Computed values

## Co8Pd (space group I4/mmm)
r²SCAN results
formation energy from the elements: 0.0 eV/atom

## silver ditungstate (space group P-1), V_O[0] defect
HSE06 results
vacancy-induced change in total magnetic moment: 0.00 Bohr magnetons

## LiAg7Al8O16 (space group P-6m2)
HSE06 results
computed energy gap including spin-orbit interaction: 3.10 eV
density ρ: 5.88 g/cc
decomposition energy (negative if stable): 34 meV per atom

## Y2PtSe (space group R-3m)
optB86b-vdW results
formation energy from the elements: -1.5 eV/atom

## BaPb2Br6 (space group P-31m)
r2SCAN+rVV10 results
density ρ: 4.90 g/cc
decomposition energy (negative if stable): 76 meV per atom
crystal binding energy relative to isolated atoms: 3.40 eV/atom

## RbHf2N3 (space group I4/mmm)
r²SCAN results
density ρ: 8.60 g/cc
decomposition energy (negative if stable): 12 meV per atom
crystal binding energy relative to isolated atoms: 6.18 eV/atom

## Ti8N5 (space group P-4m2)
r²SCAN results
density ρ: 5.02 g/cc
decomposition energy (negative if stable): 44 meV per atom
crystal binding energy relative to isolated atoms: 6.31 eV/atom
density of states at the Fermi level: 0.49 per eV per atom

## (0001) BaAg2Ga surface (space group R-3m)
r²SCAN results
work function Φ: 1.9 eV

## HoFeSi3 (space group I4mm)
r²SCAN results
density ρ: 6.55 g/cc
decomposition energy (negative if stable): 47 meV per atom
density of states at the Fermi level: 0.37 per eV per atom

## Sr24CoIr7O48 (space group P-1)
HSE06 results
computed VBM–CBM gap: 0.3 eV

## Nb5Sb4 (space group I4/m), (210) surface
r²SCAN results
remark: perhaps lowered by a distortion
surface energy per unit area: 0.9 J m-2

## CaCu3Mn2Ru2O12 (space group C2/m)
r²SCAN results
average volume per atom: 10 Å3/atom